First-principles data

Ba4CrRe2O12 [R-3m] was studied in PBE+U, where its net spin moment equals 0.1 μ_B/atom.
NaLaFeTaO₆ [F4̄3m] was studied in GGA-PBEsol (remark: doubtful), where its net spin moment equals 0.4 μ_B/atom.
Within GGA-PBEsol, LaMnZn₂ [P4/mmm] is found to have a net spin moment of 0.8 μ_B/atom.
Within DFT-LDA, CrMnTe2 [Pnnm] is found to have a net spin moment of 0.0 μ_B/atom.
Within GGA-PBE, Co₄AgCu₃ [I4/mmm] (+2.4% uniaxial strain along [001], other dimensions held) is found to have a net spin moment of 0.9 μ_B/atom.
Within GGA-PBE, MnSO4 [Cmcm] (spins ferromagnetic) is found to have a net spin moment of 0.8 μ_B/atom.
Within PBE+U, Mn2CrFe3O8 [R-3m] is found to have a net spin moment of 0.6 μ_B/atom. Experiment gives MnFe1.5Cr0.5O4 (alloy, spinel, Fd-3m) a saturation moment per atom of 0.247 μB.
Within r²SCAN, L10 FePd is found to have a net spin moment of 1.7 μ_B/atom. In experiments on FePd (disordered fcc, Fm-3m), the saturation moment per atom is 1.5 μB (298 K, atomically disordered).
Rb₂VO₃ [Cmce] was studied in PBE+U, where its net spin moment equals 0.0 μ_B/atom.
Within PBE+U, Ba₃SrNi₄F₁₆ [Cm] is found to have a net spin moment of 0.0 μ_B/atom.
Within GGA-PBE, Zr₂NiP₂ [P6₃/mmc] is found to have a net spin moment of 0.0 μ_B/atom.
AuCo₂Sn [P6̄m2] (spins ferromagnetic) was studied in GGA-PBE, where its net spin moment equals 0.6 μ_B/atom.
Within WC, Co₃Ni₄Ag [P2/m] is found to have a net spin moment of 1.0 μ_B/atom.
Within GGA-PBEsol, GdFe₄Al₈ [I4/mmm] (-1.6% biaxial strain in the (001) plane) is found to have a net spin moment of 0.9 μ_B/atom.
Within DFT-LDA, Fe₄SnGe₇ [Amm2] (+2% biaxial strain in the (100) plane) is found to have a net spin moment of 0.5 μ_B/atom.
Within GGA-PBEsol, Fe₂Ni₅ [C2/m] (+3% biaxial strain in the (001) plane) is found to have a net spin moment of 1.2 μ_B/atom.
BaTi₃O₆ [P4/mmm] (at 12 GPa) was studied in GGA-PBEsol (remark: doubtful: the run may have ended in a false, metastable or unconverged electronic or spin state), where its net spin moment equals 0.2 μ_B/atom.
Within vdW-DF, Hf₂ZrV₂O₁₀ [R3m] is found to have a net spin moment of 0.1 μ_B/atom.
Within PBE+U, Mn₃NiGe₂O₈ [Imma] is found to have a net spin moment of 0.2 μ_B/atom.
VTaO₄ [I4₁md] was studied in BLYP, where its net spin moment equals 0.3 μ_B/atom.
Within r²SCAN, VHI [P63/mmc] (at 4 GPa) is found to have a net spin moment of 1.0 μ_B/atom.
Within GGA-PBE, RhCo [R3̄m] is found to have a net spin moment of 1.1 μ_B/atom.
KLaCrO₃ [Imm2] was studied in GGA-PBEsol (remark: not the ground state), where its net spin moment equals 0.5 μ_B/atom.
Li₃Co₂NiO₆ [C2/m] (-0.8% biaxial strain in the (001) plane) was studied in DFT-LDA, where its net spin moment equals 0.1 μ_B/atom.
Within optB88-vdW, Cu₂MnSn [Cmcm] (-2.25% biaxial strain in the (100) plane) is found to have a net spin moment of 0.9 μ_B/atom. Experiment gives unstrained Cu2MnSn (L2_1, Fm-3m) a saturation moment per atom of 1.03 μB.
Ni3Cu4 [C2/m] was studied in GGA-PBEsol, where its net spin moment equals 0.0 μ_B/atom.
Within rev-vdW-DF2, PtSnV₂Se₈ [P3m1] (-2% biaxial strain in the (0001) plane) is found to have a net spin moment of 0.2 μ_B/atom.
RePt2Ni [P4/mmm] (on the lattice of FePt2Ni) was studied in GGA-PBE, where its net spin moment equals 0.0 μ_B/atom.
Within GGA-PBE, Ta₄MnS₈ [P6₃/mmc] (-1.2% biaxial strain in the (0001) plane) is found to have a net spin moment of 0.3 μ_B/atom.
SmBCO (Ba₂SmCu₃O₇) (-3% biaxial strain in the (001) plane, other dimensions held) was studied in GGA-PBEsol, where its net spin moment equals 0.3 μ_B/atom.
WVS4 [P-6m2] (+1.5% biaxial strain in the (10-10) plane) was studied in PBE+D3(BJ), where its net spin moment equals 0.1 μ_B/atom.
Within GGA-PBE, ScTaFe₄ [P3̄m1] is found to have a net spin moment of 1.0 μ_B/atom.